Simulation summary

HSE06 gives Fr₂AgAuCl₆ (I4/mmm) a theoretical bandgap of 1.14 eV.